DFT results

a free-standing (101) film of 8 cation layers cut from polar orthorhombic (Pca21) ZrO2, polar axis c, with 2 × (O replaced by 2 F) on each face per 37 Å² cell by r²SCAN+rVV10 (remark: not checked against measurements; it may have no barrier to the lower form; only metastable) -> effective coordination number (ECoN) of cation layer 1 from the positive polar face 5.9, effective coordination number (ECoN) of cation layer 2 from the positive polar face 7.0, effective coordination number (ECoN) of cation layer 3 from the positive polar face 6.7, effective coordination number (ECoN) of cation layer 4 from the positive polar face 6.4, effective coordination number (ECoN) of cation layer 5 from the positive polar face 6.5, effective coordination number (ECoN) of cation layer 6 from the positive polar face 6.2
vacuum-separated HfO$_{2}$ (100) slab containing 6 cation planes and constructed from the nonpolar orthorhombic structure (space group Pbcn), indices based on a 4.9 × 5.7 × 5.2 Å unit cell, +3% in-plane biaxial strain, no adsorbates by r²SCAN+rVV10 (remark: not checked against measurements) -> CN_eff (cation layer 1 from the surface, two-face average) 4.5, CN_eff (cation layer 2 from the surface, two-face average) 6.0, CN_eff (cation layer 3 from the surface, two-face average) 5.9
free-standing α-Al$_{2}$O$_{3}$(10$\bar{1}$0) thin film (corundum, R$\bar{3}$c, 12 cation layers), hkl in the 4.8 × 4.8 × 13.0 Å cell setting, O → 2 F substitution at a coverage of 3 per 62 Å² on each surface by r²SCAN+rVV10 (remark: not checked against measurements) -> CN_eff (cation layer 1 from the surface, two-face average) 4.7, CN_eff (cation layer 2 from the surface, two-face average) 5.3, CN_eff (cation layer 3 from the surface, two-face average) 5.8, CN_eff (cation layer 4 from the surface, two-face average) 5.8, CN_eff (cation layer 5 from the surface, two-face average) 5.8, CN_eff (cation layer 6 from the surface, two-face average) 5.8
freestanding rutile-type GeO$_{2}$ (P42/mnm) nanosheet with (101) faces and a thickness of 7 cation layers, without adsorbed species by r²SCAN+rVV10 (remark: not checked against measurements) -> CN_eff (cation layer 1 from the surface, two-face average) 4.1, CN_eff (cation layer 2 from the surface, two-face average) 6.0, CN_eff (cation layer 3 from the surface, two-face average) 6.0, CN_eff (cation layer 4 from the surface, two-face average) 6.0